Simulation summary

We ran ωB97M-V/C-PCM//B3LYP-D4 on the aqueous cleavage of the Si-Si bond of SiH2(SiH3)-SiH3 (a cluster model of silicon) by water (helped by F⁻) (3 further explicit waters, etchant at 1 mol/L, direct path with no adduct) (remark: this method missed its lab check; no saddle was found, so a constrained structure stands in for it) and found that its ΔG‡ relative to separated reactants at 25 °C (TS1: Si–O forming, Si–Si breaking, H transfer) is 100.8 kJ/mol.
When the aqueous cleavage of the Ge-Ge bond of GeH2(GeH3)-GeH3 (a cluster model of germanium) by F⁻ (3 further explicit waters, etchant at 1 mol/L, direct path with no adduct) is calculated with DLPNO-CCSD(T)/CBS//B3LYP-D4 plus ωB97M-V/SMD solvation (remark: this method missed its lab check; no saddle was found, so a constrained structure stands in for it), the free energy of TS1 (forming Ge-F, breaking Ge-Ge) relative to isolated reactants at 25 °C is 151.1 kJ/mol.